Computed values

- Fe5Al3 [Cmmm]: r2SCAN formation energy -0.15 eV per atom
- NaAmTiO4 [P21/m]: r2SCAN formation energy -3.02 eV per atom
- Fr2CrSe2 [Ibam]: r²SCAN+rVV10 formation energy -1.05 eV per atom
- La4RuGa3 [Pmm2, No. 25]: r2SCAN formation energy -0.57 eV per atom
- SrPdAl [P4/nmm, No. 129]: r2SCAN formation energy -0.65 eV per atom
- C24H20I8N2 [P-1, No. 2]: r²SCAN+rVV10 formation energy -0.01 eV per atom
- Sr4BiPt4O11 [P-1, No. 2]: r2SCAN formation energy -1.77 eV per atom
- Y2RuGa [P4/mmm, No. 123]: r2SCAN formation energy -0.53 eV per atom
- Y8CoAg2 [Cm]: r2SCAN formation energy -0.05 eV per atom
- V4ZnGaC2 [P-6m2, No. 187]: r2SCAN formation energy -0.51 eV per atom
- Ba4RhI5 [C2/m, No. 12]: r²SCAN+rVV10 formation energy -1.56 eV per atom
- YGe [Cmcm, No. 63]: r2SCAN formation energy -0.95 eV per atom
- CuAsO4 [I-4]: r2SCAN formation energy -0.90 eV per atom
- ScMgAl [P63/mmc, No. 194]: r2SCAN formation energy -0.26 eV per atom
- tetragonal lithium iodate: r2SCAN formation energy -1.00 eV per atom; vs lab value: LiIO3 (P63): formation enthalpy = -120.31 kcal/mol (298 K)
- ZrPd7Ge2 [I4/mmm, No. 139]: r2SCAN formation energy -0.63 eV per atom
- KGdCl4 [P-1, No. 2]: r²SCAN+rVV10 formation energy -2.58 eV per atom
- Sc10Si3As3 [P-62m, No. 189]: r2SCAN formation energy -1.03 eV per atom
- Mg2Ni7P4 [Pmn21, No. 31]: r2SCAN formation energy -0.59 eV per atom
- Rb2KGdCl6 [Fm-3m, No. 225]: r²SCAN+rVV10 formation energy -2.44 eV per atom
- Zn3Sb2 [P-421m]: r2SCAN formation energy -0.05 eV per atom; vs lab value: Zn3Sb2 (phase not stated): formation enthalpy = -30.5 kJ/mol, or -0.0632 eV/atom (298 K)
- BaNbNiAs2 [I-4m2, No. 119]: r2SCAN formation energy -0.83 eV per atom
- Cs2V4O9 [P42/m, No. 84]: r²SCAN+U formation energy -2.49 eV per atom
- C14H20O2 [P21/c, No. 14]: r²SCAN+rVV10 formation energy -0.18 eV per atom
- La4Os6O19 [I23, No. 197]: r2SCAN formation energy -2.09 eV per atom
- Ca4CeTh3As8 [R-3m, No. 166]: r²SCAN+rVV10 formation energy -1.57 eV per atom
- Cs2Rb3PuO6 [C2/m, No. 12]: r²SCAN+U formation energy -2.03 eV per atom
- CdMnGa4S8 [P-4]: r2SCAN formation energy -0.88 eV per atom
- YIr2Al9 [I41/amd, No. 141]: r2SCAN formation energy -0.60 eV per atom
- ZnV2Te2O10 [P-1]: r2SCAN formation energy -1.83 eV per atom
- Ag3NpI8 [R-3m, No. 166]: r²SCAN+rVV10 formation energy -0.58 eV per atom
- YRuGe2 [Immm, No. 71]: r2SCAN formation energy -0.67 eV per atom